Simulation summary

v2-sregTM predicts that Ti2SnSrO6 in R3 has a hole effective mass (harmonic mean over directions) of 1.015 m_0.

WC predicts that K2SF2Cl4 in I4/mmm (on the lattice of K2SeF2Cl4) has a hole effective mass (harmonic mean over directions) of 2.004 m_0.